{"compound": "Hf1 Lu1 Ru2", "space_group": "Fm-3m", "method": "r²SCAN", "modulus of elasticity in shear [GPa]": 84, "Young's modulus of elasticity [GPa]": 218}
{"compound": "Sc3Ga2Ge3", "space_group": "Cmcm", "method": "r²SCAN", "modulus of elasticity in shear [GPa]": 50, "Young's modulus of elasticity [GPa]": 127}
{"compound": "Ca3 Co4 Ge1 O32 P8 Sr4", "space_group": "P1", "method": "r2SCAN+U", "modulus of elasticity in shear [GPa]": 37, "Young's modulus of elasticity [GPa]": 96}
{"compound": "N1 Ti1 Zr1", "space_group": "Pmmn", "method": "r²SCAN", "modulus of elasticity in shear [GPa]": 94, "Young's modulus of elasticity [GPa]": 236}